{"compound": "BiI4NaO12", "space_group": "#9", "method": "r2SCAN+rVV10", "formation energy [eV/atom]": -0.7}
{"compound": "CrPd3H", "space_group": "Pm-3m", "method": "r2SCAN meta-GGA", "formation energy [eV/atom]": -0.1}